Computed values

Nb₃GeB (space group Cmcm) | r2SCAN meta-GGA | abs(CQ) for B 0.249 MHz | frequency of the uppermost B NQR line 0.128 MHz
Zr(O₂)(SO₄) (space group Pnma) | r2SCAN meta-GGA | abs(CQ) for S 0.678 MHz | frequency of the uppermost S NQR line 0.369 MHz
Ti3CuAl2C (space group Fd-3m) | r2SCAN meta-GGA | abs(CQ) for Cu 0.872 MHz | frequency of the uppermost Cu NQR line 0.436 MHz | Al-site Vzz -0.47 ×10²¹ V/m² | EFG asymmetry (Al) 0.00 | abs(CQ) for Al 1.65 MHz | frequency of the uppermost Al NQR line 0.495 MHz
KPrO₂ (space group R3̄m) | r2SCAN meta-GGA | abs(CQ) for O 0.415 MHz | frequency of the uppermost O NQR line 0.125 MHz
Sr2CaZnN (space group P4/mmm) | r2SCAN+rVV10 | abs(CQ) for Ca 11.2 MHz | frequency of the uppermost Ca NQR line 2.40 MHz | Zn-site Vzz 0.43 ×10²¹ V/m² | EFG asymmetry (Zn) 0.00 | abs(CQ) for Zn 1.26 MHz | frequency of the uppermost Zn NQR line 0.377 MHz
C₁₆H₁₁NO (space group P1̄) | r2SCAN+rVV10 | abs(CQ) for N 4.34 MHz | frequency of the uppermost N NQR line 3.44 MHz
LaPdAu₁₁ (space group C2/m) | r2SCAN meta-GGA | abs(CQ) for Pd 101 MHz | frequency of the uppermost Pd NQR line 29.6 MHz
Ba₂Au₃AlGe₄ (space group P4̄m2) | r2SCAN meta-GGA | abs(CQ) for Al 5.65 MHz | frequency of the uppermost Al NQR line 1.70 MHz
LiPtIO₆ (space group P3̄1c) | r2SCAN meta-GGA | abs(CQ) for I 138 MHz | frequency of the uppermost I NQR line 41.5 MHz | O-site Vzz -15.9 ×10²¹ V/m² | EFG asymmetry (O) 0.62 | abs(CQ) for O 9.82 MHz | frequency of the uppermost O NQR line 2.77 MHz
LiSbAt4 (space group C2/m) | r2SCAN+rVV10 | abs(CQ) for Sb 137 MHz | frequency of the uppermost Sb NQR line 41.0 MHz
CePd₂Ge (space group Pnma) | r2SCAN meta-GGA | abs(CQ) for Ge 23.7 MHz | frequency of the uppermost Ge NQR line 3.61 MHz
Ti₄InSb (space group C2/m) | r2SCAN meta-GGA | abs(CQ) for Sb 94.3 MHz | frequency of the uppermost Sb NQR line 25.0 MHz
KHg2O2I (space group P6222) | r2SCAN+rVV10 | abs(CQ) for O 8.04 MHz | frequency of the uppermost O NQR line 2.15 MHz | I-site Vzz 4.97 ×10²¹ V/m² | EFG asymmetry (I) 0.17 | abs(CQ) for I 82.7 MHz | frequency of the uppermost I NQR line 24.7 MHz
NbMo₄Cr (space group P4/mmm) | r2SCAN meta-GGA | abs(CQ) for Cr 7.08 MHz | frequency of the uppermost Cr NQR line 3.54 MHz
PdPt₁₄Cu (space group Amm2) | r2SCAN meta-GGA | abs(CQ) for Cu 3.86 MHz | frequency of the uppermost Cu NQR line 1.93 MHz
MgZr₃Zn₄ (space group I4/mmm) | r2SCAN meta-GGA | abs(CQ) for Zn 6.32 MHz | frequency of the uppermost Zn NQR line 1.79 MHz
RbBeScTe₃ (space group Cmcm) | r2SCAN+rVV10 | abs(CQ) for Be 0.234 MHz | frequency of the uppermost Be NQR line 0.134 MHz | Sc-site Vzz 1.74 ×10²¹ V/m² | EFG asymmetry (Sc) 0.44 | abs(CQ) for Sc 9.28 MHz | frequency of the uppermost Sc NQR line 1.95 MHz
RbCoH4 (space group C2/m) | r2SCAN meta-GGA | abs(CQ) for Co 101 MHz | frequency of the uppermost Co NQR line 21.6 MHz
CaScS₂F (space group P4/nmm) | r2SCAN meta-GGA | abs(CQ) for Sc 29.3 MHz | frequency of the uppermost Sc NQR line 6.27 MHz | F-site Vzz 1.71 ×10²¹ V/m² | EFG asymmetry (F) 0.00
CaCu2SnS4 (space group I-42m) | r2SCAN meta-GGA | abs(CQ) for Cu 10.2 MHz | frequency of the uppermost Cu NQR line 5.10 MHz | Sn-site Vzz -1.83 ×10²¹ V/m² | EFG asymmetry (Sn) 0.00 | S-site Vzz 11.7 ×10²¹ V/m² | EFG asymmetry (S) 0.71
LaAg₈Al₄ (space group I4/mmm) | r2SCAN meta-GGA | abs(CQ) for Al 2.94 MHz | frequency of the uppermost Al NQR line 0.792 MHz
Cs4H2IBr (space group P2/m) | r2SCAN+rVV10 | abs(CQ) for Br 19.3 MHz | frequency of the uppermost Br NQR line 9.76 MHz
SbSAt (space group Pnma) | r2SCAN+rVV10 | abs(CQ) for S 11.8 MHz | frequency of the uppermost S NQR line 6.74 MHz | At-site Vzz -74.8 ×10²¹ V/m² | EFG asymmetry (At) 0.55
C₁₂H₆N₁₈ORb₂ (space group C2/c) | r2SCAN+rVV10 | abs(CQ) for O 8.57 MHz | frequency of the uppermost O NQR line 2.33 MHz
TaAsO₄ (space group Pnna) | r2SCAN meta-GGA | abs(CQ) for As 203 MHz | frequency of the uppermost As NQR line 111 MHz
Ti₄CrGa₃ (space group I4/mmm) | r2SCAN meta-GGA | abs(CQ) for Cr 3.04 MHz | frequency of the uppermost Cr NQR line 1.52 MHz
TbCu(SO₄)(OH)₃ (space group Pnma) | r2SCAN+U | abs(CQ) for S 1.25 MHz | frequency of the uppermost S NQR line 0.623 MHz
Mg₂PdIn₈ (space group P4/mmm) | r2SCAN meta-GGA | abs(CQ) for Pd 3.38 MHz | frequency of the uppermost Pd NQR line 1.01 MHz
Cu₆Ga₂Al (space group C2/m) | r2SCAN meta-GGA | abs(CQ) for Al 1.75 MHz | frequency of the uppermost Al NQR line 0.524 MHz
lithium chromium oxide (space group Fd3̄m) | r2SCAN+U | abs(CQ) for Cr 1.84 MHz | frequency of the uppermost Cr NQR line 0.975 MHz | O-site Vzz -1.63 ×10²¹ V/m² | EFG asymmetry (O) 0.04 | abs(CQ) for O 1.01 MHz | frequency of the uppermost O NQR line 0.302 MHz
Ca₂MnPt₇P₃ (space group I4̄m2) | r2SCAN meta-GGA | abs(CQ) for Mn 1.99 MHz | frequency of the uppermost Mn NQR line 0.598 MHz
Mg₆Ga₈Al (space group R3̄) | r2SCAN meta-GGA | abs(CQ) for Al 5.03 MHz | frequency of the uppermost Al NQR line 1.51 MHz